DFT results

r²SCAN gives Sc4Ni2IrZn [R-3m] a volume per atom of 16.6 Å³ per atom.

r²SCAN predicts that orthorhombic In₆Ir₆Sr [No. 71] has a volume per atom of 18.8 Å³ per atom.